{"compound": "cubic BaSrSnPbO6", "space_group": "No. 216", "method": "MACE-MPA-0 (machine-learned potential)", "remark": "doubtful: the cell and its end members may not have kept one structure", "energy of mixing from Ba2SnPbO6 and Sr2SnPbO6 in the Fm-3m structure [meV/atom]": 2.719}